Simulation summary

crystal	space group	system	theory	calculated band gap [eV]
TiCr2MnO8	Cm	-	r²SCAN0	2.65
NiSnO3 (10-11) surface	R-3	8.6 Å slab	HSE06	2.60